Calculated properties

We ran RPBE//rev-vdW-DF2 on the reaction Ru(cymene)* → Ru(cyclo[C(C(CH3)2)CHCHC(CH3)CHCH])* + H* on Ru(0001) (cymene: p-cymene) (remark: this method puts whole depositions too far uphill) and found that its reaction energy with each species adsorbed separately is 0.70 eV.

When the CH<sub>3</sub>CH<sub>2</sub>OH + I → CH<sub>3</sub>CH<sub>2</sub>O + HI reaction with all species adsorbed on Mo(110) is calculated with optB88-vdW//rev-vdW-DF2 (remark: not checked against measurements), the reaction energy with each species adsorbed separately is 0.81 eV.